When the W-La pair (W_Hf–La_Hf) in ordered Hf0.5Zr0.5O2 (space group #7) (ordered alloy, ground-state structure in each charge state) is calculated with HSE06 hybrid DFT (remark: the supercell may bias an open shell's anisotropy; not checked against measurements), the change in formation energy at a hydrostatic volume change of -1.5% (charge -1, Fermi level at the valence band top) is 248 meV, the change in formation energy at a hydrostatic volume change of +1.5% (charge -1, Fermi level at the valence band top) is -233 meV, the change in formation energy at -2% biaxial strain in the (001) plane (charge -1, Fermi level at the valence band top) is 383 meV, the change in formation energy at +2% biaxial strain in the (001) plane (charge -1, Fermi level at the valence band top) is -372 meV, the change in formation energy at -1% strain under uniaxial stress along [100] (charge -1, Fermi level at the valence band top) is 36 meV and the change in formation energy at +1% strain under uniaxial stress along [100] (charge -1, Fermi level at the valence band top) is -38 meV.